First-principles data

Q: What does a dielectric-dependent hybrid + SOC give for a LaSc0.75Ga0.25O3/BiScO3 heterostructure, strained to LaSc0.75Ga0.25O3 (001) (remark: this method failed a lab check: barrier for electrons)?
A: The CBO (BiScO3 relative to LaSc0.75Ga0.25O3) is -1.954 eV.

Q: What does r²SCAN with hybrid band edges give for a-Pr₀.₉Sc₀.₁O₁.₅ on GaN (remark: a learned potential made the glass; 4f levels left out)?
A: The valence-edge offset (barrier for holes) is 0.355 eV.

Task: estimate the r²SCAN+rVV10 result for Cd (0001) (P6₃/mmc) on In₄Sn₃O₁₂ (001) (P1̄).
Answer: shortest interfacial contact distance 2.16 angstrom and interface dipole Δ -1.17 eV

Task: estimate the r²SCAN+rVV10 result for a Ti (0001)/HfSi (210) (FeB type) stack (remark: this method failed its lab check).
Answer: interface separation energy 3.69 J/m2, effective work of adhesion min(W_sep, 2γ_metal) 3.69 J/m2 and contact angle (CA) 58 °

Q: What does r²SCAN+rVV10 give for the Al (111)/MoSSe monolayer (S side down) contact?
A: The rigid work of separation is 0.480 J/m2, the interface distance d is 2.969 angstrom, the contact work function is 4.167 eV and the change in E_vac after adding the 2D layer is -0.164 eV.

Q: What does r²SCAN+rVV10 give for an In (101)/TiO₂ (101) (rutile structure) stack?
A: The interface spacing is 2.26 angstrom.

Task: estimate the r²SCAN+rVV10 result for P4/mmm TiAlN2(001) [rock salt (100)] on P63/mmc NiSb(10-10).
Answer: work of separation per unit area 1.43 J/m2, shortest interfacial contact distance 2.81 angstrom and V_CPD -3.06 eV

Q: What does r²SCAN+rVV10 with HSE06 band edges give for P-4m2 InGaSb2(100) [zincblende (110)] on Cmc21 Bi2SiO5(110)?
A: The VBO (InGaSb₂ relative to Bi₂SiO₅) is 3.07 eV.

Q: What does r²SCAN with hybrid band edges give for amorphous ScYO3 on GaAs (remark: a learned potential made the glass; this method failed its lab check)?
A: The conduction-edge offset (barrier for electrons) is 1.912 eV and the valence-edge offset (barrier for holes) is 2.736 eV.

Task: estimate the r2SCAN result for ReTi deposited on a-ZrO₂ (remark: a learned potential made the glass).
Answer: Φm,vac (separated metal slab) 3.698 eV and unrelaxed work of adhesion 3.923 J/m2

Task: estimate the r²SCAN+rVV10 result for Nb₅Si₃ (110) (I4/mcm) on Lu₂SiO₅ (111̄) (C2/c) (remark: this method failed a lab check: work of separation).
Answer: work of separation per unit area 1.66 J/m2

Task: estimate the r²SCAN+rVV10 result for the Pb (100)/WS₂ monolayer contact.
Answer: rigid work of separation 0.346 J/m2, interface distance d 3.319 angstrom, contact work function 3.977 eV and change in E_vac after adding the 2D layer 0.338 eV

Task: estimate the HSE06 + SOC result for a GaSb/Cd₀.₁₈₇₅Zn₀.₈₁₂₅Te heterostructure, strained to InAs (110) (remark: this method failed a lab check: barrier for electrons).
Answer: CBO (Cd0.1875Zn0.8125Te relative to GaSb) 0.460 eV

Task: estimate the r²SCAN+rVV10 result for a Re (0001)/ZrO₂ (210) (polar orthorhombic hafnia structure) stack (remark: this method failed a lab check: a work of adhesion's change between two substrates).
Answer: interface separation energy 1.81 J/m2, effective work of adhesion min(W_sep, 2γ_metal) 1.81 J/m2 and contact angle (CA) 116 °

Task: estimate the HSE06 result for selenium replacing silicon at the interface between TiSi(111) and Si(001) (incorporated dose: 1.12x10^14 at/cm2) (remark: an idealized interface; the same calculation in r2SCAN failed its lab check).
Answer: energy on the substitutional site in the interior of Si relative to the main interface site 2.60 eV, relative energy (Si site in the 3rd Si atomic layer vs. main interface site) 1.29 eV, relative energy of the impurity substituting for Si at the interface, referenced to the main interface site 0.00 eV and ΔE (substituting for Si in bulk TiSi, relative to the main interface site) 1.98 eV

Q: What does r²SCAN+rVV10 with HSE06 band edges give for SiO₂ (011̄1) (P3₂21) on an InGaAs₂ (100) (P4̄m2) [zincblende (110)] substrate?
A: The VBO (SiO₂ relative to InGaAs₂) is -3.77 eV and the CBO (SiO₂ relative to InGaAs₂) is 3.54 eV.

Q: What does r2SCAN give for largely disordered Zr₃Au deposited on a-ZrO₂, with 4.5 O/nm² at the interface (remark: a learned potential made the glass)?
A: The Φm,vac (separated metal slab) is 3.826 eV.

Q: What does r2SCAN give for Pd deposited on a-Al₂O₃ (remark: a learned potential made the glass; this method failed a lab check: effective work function on HfO₂)?
A: The eWF is 5.032 eV.

Task: estimate the r²SCAN+rVV10 result for MoO₃ (100) (Pnma) on Bi₂Te₃ (0001) (R3̄m).
Answer: work of separation per unit area 0.26 J/m2, shortest interfacial contact distance 3.28 angstrom and interface dipole Δ 1.63 eV

Task: estimate the r2SCAN result for crystalline Ti3WC4 on amorphous HfSiO4 with 4.5 O/nm² between them (remark: a learned potential made the glass).
Answer: Φm,vac (separated metal slab) 4.760 eV

Q: What does r²SCAN+rVV10 with HSE06 band edges give for CaTe (100) (Fm3̄m) on a MgCl₂ (0001) (P3̄m1) substrate?
A: The VBO (CaTe relative to MgCl₂) is 4.45 eV and the CBO (CaTe relative to MgCl₂) is -0.53 eV.

Task: estimate the HSE06 result for substitutional Pt on the Ti site at the C54-TiSi₂(111)/Si(001) interface (incorporated dose: 1.12x10^14 at/cm2) (remark: another sort of site lies lower; an idealized interface; the same calculation in r2SCAN failed its lab check).
Answer: segregation energy from bulk C54-TiSi₂ -1.64 eV and change in the conduction-band Schottky barrier with dopant segregation (doped − undoped) 0.17 eV

Task: estimate the r2SCAN result for the c-BN (110)–TaRh₃ interface.
Answer: interfacial energy 3.88 J/m2

Q: What does r²SCAN+rVV10 give for AlInP₂ (112) (P4̄m2) [zincblende (110)] on AgInS₂ (110) (I4̄2d), lattice match 2?
A: The work of separation per unit interface area is 1.55 J/m2, the shortest interfacial contact distance is 2.28 angstrom and the interface dipole Δ is -0.20 eV.